When the complex formed by a C-for-S substitution and a C-for-S substitution in 2H-WS$_2$ (2H polytype, at the measured lattice, charge 0, D3h symmetry, atom: one of the defect's two C, with 1 C and 3 W as neighbours) is calculated with r²SCAN, the largest principal self-force constant with all other atoms frozen is 21.1 eV/Å², the middle eigenvalue of the on-site force-constant matrix with all other atoms held fixed is 20.9 eV/Å² and the on-site IFC (softest axis, other atoms fixed) is 16.5 eV/Å². When the attack of H$_3$PO$_4$(aq) that breaks the Si–N bond of SiF$_3$-NHSiF$_3$ (a cluster representing silicon nitride) (3 added explicit waters, c(etchant) = 1 mol/L, along the associative path) is calculated with PBE0-D3(BJ)/SMD//B3LYP-D4 (remark: this method missed its lab check), the G$_{rel}$ of the 3rd intermediate (adduct, T = 25 °C, zero at isolated reactants) is -8.7 kJ mol⁻¹, the G(TS4) − G(separated reactants) for Si–N cleavage with H transfer at 25 °C is 5.4 kJ mol⁻¹ and the G(product complex) − G(separated reactants) at 25 °C is -14.8 kJ mol⁻¹. We ran r2SCAN+rVV10 on a free-standing (111) film of 2 cation layers cut from polar orthorhombic (Pca21) HfO2 (polar axis c, with 4 × (O replaced by 2 F) on each face per 45 Å² cell) (remark: not checked against measurements; it may have no barrier to the lower form; only metastable) and found that its effective coordination number (ECoN) of cation layer 1 from the positive polar face is 6.7 and its effective coordination number (ECoN) of cation layer 2 from the positive polar face is 6.5. When interstitial H in amorphous In-Ga-Zn oxide (In:Ga:Zn = 3:2:1) (charge -1, with H bonded to Zn at 1.73 Å, In at 1.99 Å, and 2.51 Å from the nearest O) is calculated with r²SCAN (remark: a learned potential made the glass; this method's wavenumbers just missed their lab check), the top harmonic frequency among the H vibrations is 1365 cm^-1 and the net charge on H by Bader partitioning is -0.44 e. We ran LAK on r2SCAN geometries on an In atom (bonded to 6 O at 2.05 to 2.38 Å) in amorphous 3:1:1 indium-gallium-zinc oxide (pristine structure from quench run 8) (remark: such values missed their lab check, which had only other elements; a learned potential made the glass) and found that its ¹¹⁵In quadrupole coupling C_Q (eQV_zz/h) is 180 MHz. We ran r2SCAN+rVV10 on a free-standing (010) slab of polar orthorhombic (Pca21) ZrO$_2$ with 6 cation layers (polar axis [001], H$_2$O-covered surfaces (4 H$_2$O/27 Å² each)) (remark: not checked against measurements) and found that its (d_1,2 − d$_{bulk}$)/d$_{bulk}$ for cation planes numbered from the surface (mean over both sides of the slab) is -1.7 %, its (d_2,3 − d$_{bulk}$)/d$_{bulk}$ for cation planes numbered from the surface (mean over both sides of the slab) is 0.1 % and its (d_3,4 − d$_{bulk}$)/d$_{bulk}$ for cation planes numbered from the surface (mean over both sides of the slab) is -0.4 %. We ran DD-r2SCAN on the complex formed by a P-for-Si substitution and a Hf-site vacancy in hafnon (HfSiO$_4$) (minimum-energy configuration at every charge state) (remark: not checked against measurements) and found that its minimum principal component of the elastic dipole tensor, charge state -1, Fermi level at the valence band maximum (positive for expansion) is -2.3 eV, its intermediate principal value of the force dipole tensor (elastic dipole, positive for dilation of the crystal) in the -1 charge state, E$_F$ at the valence band top is 6.3 eV and its highest elastic dipole principal value for the defect with charge -1, Fermi level at the top of the valence band (expansion positive) is 11.2 eV. We ran r2SCAN ΔSCF on a Ga atom (neighbours O at 1.85, 1.86 and 1.87 Å; H at 1.56 Å; nearest metal In at 3.12 Å; 1.56 Å from the defect) at interstitial H (charge -1; as H on metal; nearest metals Ga at 1.6 Å, Zn at 2.6 Å, Ga at 2.8 Å, Zn at 2.9 Å and In at 3.0 Å) in amorphous In-Ga-Zn oxide (In:Ga:Zn = 1:2:1) (remark: not checked against measurements; a learned potential made the glass; usually not the lowest form at this charge; includes a lasting rearrangement of the glass; without the cell's charged background, about 0.2 eV higher per unit of positive charge) and found that its ΔE$_B$(Ga 2p) with respect to the pristine-film Ga average is -0.59 eV.